Mn2VO5 (C2/c, monoclinic) by r2SCAN+U -> electron effective mass in a direction tilted 3 degrees from the perpendicular to the ab plane 0.65 m_e, electron effective mass at 3° from the a axis 1.5 m_e, me*[010] 2.0 m_e